First-principles data

Q: What does RPA@r²SCAN give for AgGaS2 (R3m)?
A: The enthalpy of formation is -0.55 eV per atom.
Measurements on AgGaS2 (I-42d) find a formation enthalpy of -302.8 kJ/mol, or -0.7846 eV/atom (298 K, EMF).

Q: What does r²SCAN+SOC give for TaW2N3 (R32)?
A: The average volume per atom is 10.4 A^3/atom.

Q: What does DFT-LDA give for NaTlI2 (R3m) (remark: doubtful)?
A: The conduction-band effective mass is 0.49 mₑ.

Q: What does DFT (PBEsol) give for YZrPd2 (Amm2)?
A: The Hill-averaged Poisson ratio is 0.380, the aggregate compressional wave velocity V_P is 4.373 km s⁻¹, the isotropic aggregate V_S is 1.923 km s⁻¹ and the elastic Debye temperature θ_D is 238.5 K.

Task: estimate the PET-OMat-S (machine-learned potential) result for MgTi4SnC2 (P-6m2).
Answer: bulk modulus K 105 GPa

Q: What does optB88-vdW give for SrNi2As2 (I4/mmm) (+3% biaxial strain in the (100) plane) (remark: without LO-TO splitting)?
A: The maximum zone-center phonon frequency (no LO-TO splitting) is 219 1/cm.

Q: What does PET-OMat-S+D3(BJ) (machine-learned potential) give for Ag2CO3 (P2_1/m) (remark: without LO-TO splitting)?
A: The maximum zone-center phonon frequency (no LO-TO splitting) is 1483 1/cm.

Task: estimate the rVV10 result for HfSnS4 (C2/m) (remark: doubtful).
Answer: DOS within ~0.2 eV of E_F 0.111 states/eV per atom

Task: estimate the GFN1-xTB (tight binding) result for MoSSe (Cm) (+0.75% biaxial strain in the (100) plane) (remark: doubtful: it relaxed to a cell whose proportions differ from the given one's by over 8%).
Answer: total energy per atom referenced to zero strain 1.135 meV per atom and mean in-plane stress (negative in compression) 1.265 GPa

Q: What does DFT (r2SCAN) give for Zn6S3Te2Se (C2)?
A: The avg. distance from Te to its 4 NNs is 2.591 Å and the avg. distance from Se to its 4 NNs is 2.453 Å.

Task: estimate the DFT (PBEsol) result for ScFeO3 (Amm2) (remark: not the ground state).
Answer: net spin moment 0.85 μ_B/atom

Q: What does DFT (r2SCAN) give for MgSiO3 (C2/m)?
A: The minimum distance from O to its nearest neighbors is 1.590 Å and the longest O bond length in the first coordination shell is 1.699 Å.

Task: estimate the DFT (PBEsol) result for Ti8NbVCo2 (I4/mmm) (+3% biaxial strain in the (001) plane).
Answer: lattice strain Δd/d_0 of the (001) planes -3.384 %

Q: What does DFT (PBEsol) give for K2LiScI6 (I4/m)?
A: The average volume per atom is 36.4 A^3/atom.

Task: estimate the AM05 result for MgBi2O6 (P4_2/mnm).
Answer: average volume per atom 12.9 A^3/atom

Task: estimate the r²SCAN+rVV10 result for Ge2MnSe4 (R-3m) (at 2 GPa).
Answer: DOS within ~0.2 eV of E_F 0.380 states/eV per atom, DOS spin polarization near E_F 48.59 % and max. atomic spin moment m_s 3.921 Bohr magnetons